DFT results

Calculations on TlHgAsS3 in Cmce, orthorhombic with r2SCAN+rVV10 yield a magnetic moment of 0.00 μB per atom.